First-principles data

Q: What does GGA-PBE give for GaAlSc₆Y₂N₁₀ (P1) (remark: doubtful: it includes the strain energy of another functional's geometry)?
A: The formation energy referenced to the Cm phases of YSc₃AlN₅ and YSc₃GaN₅ is 0.526 meV/atom.